When a Sn_Au center in L10 AuCu (space group P4/mmm, tetragonal) (substitution level 1/16) is calculated with r2SCAN meta-GGA, the avg. dopant–NN distance (12 neighbors) is 2.794 Å and the atomic volume change ΔΩ/Ω0 is 0.843 %.
When an Ir_Ti center in cubic titanium trialuminide (25% Ir substitution) is calculated with r2SCAN meta-GGA, the avg. dopant–NN distance (12 neighbors) is 2.890 Å and the atomic volume change ΔΩ/Ω0 is 1.863 %.
When a Zn_In center in BaInCrF6 (space group P3m1, trigonal) (substitution level 1/6) is calculated with r2SCAN meta-GGA (remark: doubtful: the result may have an error that comes from the set-up or the analysis), the avg. dopant–NN distance (12 neighbors) is 2.839 Å.
We ran r2SCAN meta-GGA on a Cr_V center in VPt9Pd2 (space group P4/mmm, tetragonal) (substitution level 1/4) (remark: doubtful: the cells may be in different spin or electronic states, so their differences needn't come from the stated change) and found that its avg. dopant–NN distance (12 neighbors) is 2.748 Å and its atomic volume change ΔΩ/Ω0 is 0.221 %.